Simulation summary

Sb at the Σ13 (320)[001] symmetric tilt grain boundary in fcc Cu (one solute atom per 0.69 nm²) was studied in DFT-r2SCAN (remark: this method missed its lab check), where its impurity segregation energy from substitutional solution in bulk copper, energetically most favourable site (negative if bound) equals -1.00 eV.